Calculated properties

MACE-MPA-0 (machine-learned potential) run on tetragonal HfMn4Al8 (space group I4/mmm), [110], [001] shear strain component = +0.75% finished: energy relative to the unstrained cell = 0.165 meV/atom, shear stress = 0.495 GPa
MACE-MPA-0 (machine-learned potential) run on monoclinic Ba2Sr2Sn3Si5 (space group Cm), under biaxial strain of -1% in the (001) plane finished: energy relative to the unstrained cell = 2.101 meV/atom, mean in-plane stress, positive in tension = -1.220 GPa
MACE-MPA-0 (machine-learned potential) run on zinc blende GaN, uniaxial [001] strain of +0.75% finished: energy relative to the unstrained cell = 0.291 meV/atom, uniaxial stress, positive in tension = 1.079 GPa
PBE+D3(BJ) run on InOBr (space group Pmmn), +4.5% uniaxial strain along [010] finished: energy relative to the unstrained cell = 10.47 meV/atom, uniaxial stress, positive in tension = 3.417 GPa
PET-OMAD-S (machine-learned potential) run on Al6SiGe (space group P-6m2), +1.5% uniaxial strain along [1-100] finished: energy relative to the unstrained cell = 0.623 meV/atom, uniaxial stress, positive in tension = 0.789 GPa
DFT-LDA run on monoclinic Bi3SbS2Te4 (space group Cm), [100], [010] shear strain component = +2.25% finished: energy relative to the unstrained cell = 1.318 meV/atom, shear stress = 0.632 GPa
rVV10 run on Ge4STeSe2 (space group Pm), -1% biaxial strain in the (001) plane finished: energy relative to the unstrained cell = 1.400 meV/atom, mean in-plane stress, positive in tension = -0.876 GPa
MACE-MPA-0 (machine-learned potential) run on cubic RhCuAl2 (space group Fm-3m), [001], [110] shear strain component = +1.12% finished: energy relative to the unstrained cell = 0.485 meV/atom, shear stress = 1.045 GPa
MACE-MPA-0+D3(BJ) (machine-learned potential) run on trigonal CdZn2S2Se (space group P3m1), (0001) biaxial strain, ε∥ = +2.4%, ε⊥ = 0 finished: energy relative to the unstrained cell = 10.23 meV/atom, mean in-plane stress, positive in tension = 2.900 GPa
MACE-MPA-0+D3(BJ) (machine-learned potential) run on matlockite-type BiOBr, uniaxial [100] strain of +1.5% finished: energy relative to the unstrained cell = 1.278 meV/atom, uniaxial stress, positive in tension = 1.329 GPa
Stillinger-Weber (force field) run on wurtzite HgS (space group P63mc), -1.2% uniaxial strain along [11-20] finished: energy relative to the unstrained cell = 0.775 meV/atom, uniaxial stress, positive in tension = -0.821 GPa
GGA-PBEsol run on Ba2LaTaO6 (space group R-3), -2% biaxial strain in the (0001) plane finished: energy relative to the unstrained cell = 8.974 meV/atom, mean in-plane stress, positive in tension = -4.268 GPa
EAM (force field) run on WMoAl10 (space group P312), -0.75% uniaxial strain along [1-100] finished: energy relative to the unstrained cell = 0.214 meV/atom, uniaxial stress, positive in tension = -0.575 GPa
CHGNet 0.3.0 (machine-learned potential) run on tetragonal SrBaHf2O6 (space group P4/mmm), under biaxial strain of +0.8% in the (110) plane finished: energy relative to the unstrained cell = 1.578 meV/atom, mean in-plane stress, positive in tension = 2.135 GPa
PBE+U+D3(BJ) run on monoclinic Cu2CdSnO4 (space group C2/m), under biaxial strain of +1.5% in the (001) plane finished: energy relative to the unstrained cell = 3.631 meV/atom, mean in-plane stress, positive in tension = 2.720 GPa
MACE-MPA-0 (machine-learned potential) run on HfTi6C2N5 (space group R3m), -3.6% biaxial strain in the (0001) plane, other dimensions held finished: energy relative to the unstrained cell = 55.44 meV/atom, mean in-plane stress, positive in tension = -26.48 GPa